DFT results

| Compound | Space group | Case | Method | Remark | E_surf [J/m2] | experiment |
|---|---|---|---|---|---|---|
| BaNiGa2 | Cmcm | (001) surface, 10.6 Å thick layer | r2SCAN+rVV10 | doubtful: it includes the strain energy of another functional's geometry | 1.05 | - |
| FeNi2 | P-62m | (10-10) surface, 17.6 Å thick layer | GGA-PBEsol | - | 2.45 | - |
| KO3I | P2_1/m | (010) surface, 6.4 Å thick layer | GGA-PBEsol | - | 0.20 | - |
| Ba3Ti2O6 | I4/mmm | (101) surface, 3.9 Å thick layer | r²SCAN | - | 0.91 | - |
| HfCo4Ge6 | I-42m | (100) surface, 9.2 Å film | GGA-PBEsol | - | 1.89 | - |
| TaMo6 | R-3 | (11-20) surface, 17.6 Å thick layer | WC | doubtful: it includes the strain energy of another functional's geometry | 3.47 | - |
| AgCu3 | P4/mmm | (110) surface, 11.4 Å thick layer | HSE | doubtful: it includes the strain energy of another functional's geometry | 1.14 | - |
| Mn2CoSn | F-43m | (110) surface, 6.3 Å thick layer | SevenNet-l3i5 (machine-learned potential) | - | 1.03 | - |
| IrPdSi2 | P21/m | (010) surface, 3.5 Å film | DFT-LDA | doubtful: it includes the strain energy of another functional's geometry | 1.92 | - |
| AuSnAs | P3m1 | (11-20) surface, 7.8 Å film | GGA-PBEsol | - | 0.72 | - |
| PuSb | Fm-3m | (001) surface, 12.3 Å thick layer | GGA-PBEsol | - | 0.77 | - |
| Ca2BiSb | R3m | (11-20) surface, 7.3 Å thick layer | MS-B86bl | doubtful: it includes the strain energy of another functional's geometry | 0.63 | - |
| Cr | Pm-3n | (001) surface, 8.4 Å film | r²SCAN | - | 3.82 | Cr (bcc, Im-3m): mean surface energy = 2.2 J/m² |
| BaCaCu2Si2 | P-3m1 | (11-20) surface, 4.1 Å thick layer | DFT-LDA | doubtful: it includes the strain energy of another functional's geometry | 1.07 | - |
| Sc6AlN7 | C2/m | (001) surface, 13.8 Å thick layer | mBEEF | doubtful: it includes the strain energy of another functional's geometry | 1.93 | - |
| Hg3S2Se | Cmc2_1 | (010) surface, 7.3 Å thick layer | r²SCAN | - | 0.18 | - |
| Y2CuAs2 | P6_3/mmc | (11-20) surface, 6.1 Å thick layer | GGA-PBEsol | - | 1.45 | - |
| TlTaSe3 | Pnma | (001) surface, 7.4 Å film | HSE | - | 0.07 | - |
| Pd4CuSn | C2/m | (010) surface, 17.2 Å thick layer | r²SCAN | - | 1.54 | - |
| ScGa2AlO6 | C2/c | (001) surface, 10.3 Å film | MACE-MPA-0 (machine-learned potential) | - | 1.25 | - |
| Ca2YAu3 | Cmmm | (010) surface, 15.2 Å thick layer | PET-OMAD-S (machine-learned potential) | - | 0.59 | - |
| ZnVO3 | Pnma | (001) surface, 5.0 Å thick layer | SevenNet-0 (machine-learned potential) | - | 0.73 | - |
| Ba2IrNiZn6 | R-3m | (10-10) surface, 7.6 Å thick layer | r2SCAN+rVV10 | - | 1.13 | - |
| LaPtPdGa2 | P4/nmm | (100) surface, 8.6 Å film | BLYP | doubtful: it includes the strain energy of another functional's geometry | 0.68 | - |
| Rb2KAt3 | P-3m1 | (11-20) surface, 10.4 Å thick layer | PET-MAD-S 1.6 (machine-learned potential) | - | 0.16 | - |
| Zr4SnC2Sb | P-6m2 | (11-20) surface, 6.7 Å film | DFT-LDA | doubtful: it includes the strain energy of another functional's geometry | 2.07 | - |
| Ti5In4Al | P4/mmm | (101) surface, 11.6 Å thick layer | HSE | doubtful: it includes the strain energy of another functional's geometry | 1.77 | - |
| Al3B2P4As | Cm | (010) surface, 5.3 Å thick layer | r²SCAN | - | 1.05 | - |
| Rh2Ni | P-3m1 | (10-10) surface, 9.1 Å thick layer | MACE-MPA-0 (machine-learned potential) | - | 2.19 | - |
| In8Sn3 | C2/m | (110) surface, 8.7 Å thick layer | WC | doubtful: it includes the strain energy of another functional's geometry | 0.47 | - |
| V5Cr4 | I4/mmm | (110) surface, 6.1 Å film | PET-MAD-S 1.6 (machine-learned potential) | - | 3.17 | - |
| CrCoPt2 | I4/mmm | (100) surface, 3.7 Å thick layer | GGA-PBEsol | not the ground state | 2.64 | - |